Simulation summary

| Formula | Space group | System | Method | Remark | Result |
|---|---|---|---|---|---|
| C12H28NiP2Se4 | P21/c, no. 14 | at 6 GPa | DD-RSH-CAM | - | computed band gap 5.15 eV |
| Ba2CoO2S2Zn | P3m1, no. 156 | +3.6% biaxial strain in the (0001) plane, other dimensions held | DFT (r2SCAN) | - | hole conductivity effective mass (directional harmonic mean) 3.750 m₀; maximum spin magnetic moment on a single atom 2.529 Bohr magnetons; E(ε) − E(0) 22.27 meV atom⁻¹; average in-plane stress (tensile positive) 4.497 GPa |
| Br4Ti2Zn | C2/m, no. 12 | on the lattice of Ti2HgBr4 | hybrid DFT (HSE06) | - | computed direct band gap 0.724 eV |
| BaSi2 | P6/mmm, no. 191 | - | WC | - | mean density of states in a window of roughly ±0.2 eV centred on EF 0.605 states/eV per atom; average vF 5.591 10⁵ m/s |
| HITeZr | R3m, no. 160 | - | r²SCAN+D3(BJ) | - | formation energy -1.06 eV atom⁻¹ |
| InSe2 | P-3m1, no. 164 | - | DFT-PBEsol | - | bulk modulus K 63 GPa |
| inverse perovskite InNSc3 | - | at 3 GPa | hybrid DFT (HSE06) | - | computed band gap 0.00 eV |
| CrMn3Nb2Ni6 | C2/m, no. 12 | - | DFT (LDA) | doubtful | mean density of states in a window of roughly ±0.4 eV centred on EF 0.719 states/eV per atom; degree of spin polarisation around EF -41.61 %; maximum spin magnetic moment on a single atom 2.320 Bohr magnetons |
| CoAg6Al | P4/mmm | on the lattice of CoPt6Al | DFT (r2SCAN) | doubtful | mean density of states in a window of roughly ±0.4 eV centred on EF 0.302 states/eV per atom |
| GePtW | Pnma, no. 62 | on the lattice of TiPtGe | hybrid DFT (HSE06) | - | mean density of states in a window of roughly ±0.4 eV centred on EF 0.362 states/eV per atom |
| Co4InPt | P-6m2, no. 187 | - | MACE-MPA-0 (machine-learned potential) | - | Voigt–Reuss–Hill shear modulus 25.59 GPa; Young's modulus (Voigt–Reuss–Hill average) 73.32 GPa; elastic stiffness constant C11 246.5 GPa; elastic stiffness constant C12 235.8 GPa; elastic stiffness constant C13 75.50 GPa; elastic stiffness constant C33 363.3 GPa |
| AgAlSiTe4 | I-4, no. 82 | +0.8% uniaxial strain along [001] | B1WC | - | atomic volume 29.5 Å³ per atom |
| ordered Mo0.25W0.75S1.75Se0.25 | P3m1, no. 156 | - | DFT (LDA) | doubtful: it includes the strain energy of another functional's geometry | formation energy -1.04 eV atom⁻¹ |
| EuPd2Si2 | P4/nmm, no. 129 | - | DFT-PBEsol | - | ρ 8.050 g/cm³; mean nearest-neighbour distance 2.586 angstrom; a-axis lattice constant 4.201 angstrom; c-axis lattice parameter 9.840 angstrom; ⟨d⟩ from the Eu site to its 18 NNs 3.276 angstrom |
| Hg3PbSTe3 | R3m, no. 160 | - | SevenNet-0 (machine-learned potential) | - | bulk modulus K 30 GPa |
| CO2 | R-3c, no. 167 | - | DD-RSH-CAM | - | computed band gap 12.36 eV |